Task: estimate the DFT-LDA result for Ga$_3$InS$_4$Te$_2$ (space group #8) (remark: doubtful: it includes the strain energy of another functional's geometry).
Answer: mixing energy relative to Ga$_2$S$_2$Te and In$_2$S$_2$Te in the I41md structure 0.266 meV atom⁻¹